hexagonal FeSe (P63/mmc): theory against experiment

### Density
| source | value | notes |
|---|---|---|
| lab | 6.7 g/cm³ | hexagonal, 298 K |
| r²SCAN+rVV10 | 6.38 g/cm³ | calculated |
| r2SCAN | 6.33 g/cm³ | calculated |
| PBE | 6.995 g/cm³ | calculated |

### Formation energy
| source | value | notes |
|---|---|---|
| lab | -75 kJ/mol, or -0.39 eV/atom | formation enthalpy, NiAs type, 298 K |
| PBE | -0.087 eV/atom | calculated |
| PBEsol | -0.129 eV/atom | calculated |
| r²SCAN+rVV10 | -0.265 eV/atom | calculated |
| SevenNet-0 (machine-learned potential) | -0.103 eV/atom | calculated |
| r2SCAN | -0.259 eV/atom | calculated |